DFT results

the gas-phase dissociative electron attachment e⁻ + AlH2(SiMe3) → AlH2⁻ + SiMe3 was studied in PBE0-D3(BJ)//ωB97X-D3(BJ) (remark: not checked against measurements), where its thermochemical threshold at 0 K equals 1.80 eV.

Within DFT-PBEsol, B<sub>6</sub>C<sub>3</sub>Nb<sub>7</sub> in Cmmm, no. 65 (after r2SCAN structural relaxation, unit cell with a < c < b) is found to have an a-axis ρ₀λ figure of merit in the constant-mean-free-path approximation of 18.0 ×10⁻¹⁶ Ω m², a (ρ₀λ)_b, constant mean free path of 46.9 ×10⁻¹⁶ Ω m², a resistivity–mean free path product for transport along c, constant-λ approximation of 19.2 ×10⁻¹⁶ Ω m² and a resistivity-mean free path product ρλ in the constant-λ approximation (from the orientationally averaged conductivity) of 23.3 ×10⁻¹⁶ Ω m².

the O-loss channel forming IrBr<sub>3</sub>⁻ in DEA to gaseous IrOBr<sub>3</sub> was studied in r²SCAN-D4//ωB97X-D3(BJ) (remark: not checked against measurements; a ground state's spin is unsure), where its thermochemical threshold at 0 K equals 1.24 eV.

Within PBEsol (partly with r²SCAN force constants) + T-matrix and Boltzmann transport, Sn on Ga's site in beta-Ga2O3 in C2/m (octahedral Ga site, charge +1, no free-carrier scattering, 1e20 defects/cm³, averaged over directions) (remark: the same calculation in r2SCAN missed its lab check on dopants that give free carriers; the defect's scattering is probably a little low) is found to have a κ<sub>L</sub> (300 K, defect IFC perturbation only) of 16.4 W/m·K.

Within DFT (r2SCAN), Si replacing Mo in Mo<sub>2</sub>N in I4<sub>1</sub>/amd, no. 141 is found to have a Si Bader charge of 1.01 e, a Si site moment, m(Si) of 0.0 μB, a relaxation volume ΔV<sub>rel</sub> of -1.6 Å³ and a minimum Si-N distance of 1.89 Å.

Within B3LYP-D4/C-PCM, the third transition state in the aqueous cleavage of the Si-Si bond of SiH2(SiH3)-SiH3 (a cluster model of silicon) by water (helped by ethylenediamine) (3 further explicit waters, etchant at 1 mol/L, associative path; at this point: H transfer) is found to have a Si–Si distance to the leaving group of 6.265 Å and an imaginary frequency magnitude of 621 cm^-1.

LaNi in Cmcm, no. 63 (after r2SCAN structural relaxation, unit cell with a < c < b) was studied in LAK + Boltzmann transport with a constant mean free path (remark: not checked against measurements), where its transverse orbital magnetoresistance Δρ/ρ at Bλ = 100 T nm (averaged over three axes) equals 1.5 %, its transverse orbital magnetoresistance Δρ/ρ at Bλ = 1000 T nm (averaged over three axes) equals 30 %, its three-axis-averaged longitudinal orbital magnetoresistance at Bλ = 100 T·nm equals 0.98 % and its three-axis-averaged longitudinal orbital magnetoresistance at Bλ = 1000 T·nm equals 19 %.

(CH<sub>3</sub>)<sub>3</sub>CN adlayer on Si-terminated NbSi<sub>2</sub>(10-12) (A = 2.05 nm²) was studied in RPBE//rev-vdW-DF2 (remark: not checked against measurements; lies above a mixture of thinner and denser layers in rev-vdW-DF2), where its E<sub>f</sub>/adsorbate (mean) at 3.4 per nm², gas references CH<sub>4</sub>, NH<sub>3</sub> and H<sub>2</sub> equals 4.09 eV.

an adsorbed tin cluster of 6 atoms on clean MgO(100) (no reaction with the surface) was studied in HSE06+D3(BJ)//r²SCAN+rVV10 (remark: the same calculation in r2SCAN+rVV10 missed its lab check; the flat form isn't level), where its energy of the heaped or upright form less the flat-lying form equals -0.61 eV.

Within hybrid DFT (HSE06), O vacancy near the amorphous Hf<sub>0.5</sub>Zr<sub>0.5</sub>O<sub>2</sub>/amorphous SiO<sub>2</sub> interface (0.3 Å into the amorphous Hf0.5Zr0.5O2 from interface 1, total charge +1, reaction: H in the O vacancy → the vacancy + H on a nearby anion) (remark: one path at one site in one model; an end point may not be fully relaxed; the products have a lower arrangement; not checked against measurements) is found to have a reverse barrier of 0.08 eV and a ΔE = E<sub>final</sub> − E<sub>initial</sub> of 2.01 eV.

Within scalar-relativistic r²SCAN, a free pair of neutral antimony and barium atoms (lowest electronic state found, unrestricted calculation) (remark: spin-contaminated, so the true ground state's may differ) is found to have an excess of α over β electrons at an interatomic distance of 0.9 Å of 1.

Within r²SCAN on HSE06 geometries, Cl replacing C adjacent to a Si vacancy in 4H-CSi (4H polytype, charge 0, spin 1/2, on the hexagonal site of C and the quasi-cubic site of Si, about C1 symmetry, nucleus: C with 4 Si at 1.87 to 1.90 Å, 2.93 Å from the atom with the most spin) is found to have a net spin within the atom's Voronoi cell of 0.029 electrons.

N replacing O adjacent to Si replacing Zr in monoclinic O<sub>2</sub>Zr (q = +3, 3-coordinate O site, point group C1) was studied in PBEsol at r²SCAN's lattice, where its average distance between the defect N atom and 2 neighboring O atoms equals 1.422 Å and its average distance between the defect Si atom and 3 neighboring O atoms equals 1.755 Å.

gaseous RuO2F2⁻ (doublet, anion of: difluorodioxoruthenium) was studied in ωB97X-D3(BJ), where its ZPVE equals 0.247 eV, its lowest normal-mode frequency (harmonic) equals 109 cm^-1 and its highest ν<sub>harm</sub> equals 993 cm^-1.

the dissociation of adsorbed Al(CH<sub>3</sub>)ClI into adsorbed Al(CH<sub>3</sub>)Cl and I on the Al/Sc-terminated Al<sub>3</sub>Sc(111) surface was studied in harmonic transition-state theory on RPBE//rev-vdW-DF2, where its log10 of the forward rate constant in s⁻¹ at 200 °C equals 11.9, its log10 of the forward rate constant in s⁻¹ at 300 °C equals 12.0, its log10 of the forward rate constant in s⁻¹ at 400 °C equals 12.2, its log10 of the reverse reaction rate per site in s⁻¹ at unit coverages and 300 °C equals 10.1 and its log10 of the reaction probability per gas-surface collision at 300 °C equals 0.0.

the reaction chain-C6* → 2 CCC* on Si-terminated tetragonal WSi2(112) (chain-C6: a chain of bare carbon atoms) was studied in harmonic transition-state theory on RPBE//rev-vdW-DF2, where its log10 of the forward rate constant in s⁻¹ at 200 °C equals -12.4, its log10 of the forward rate constant in s⁻¹ at 300 °C equals -7.8 and its log10 of the forward rate constant in s⁻¹ at 400 °C equals -4.6.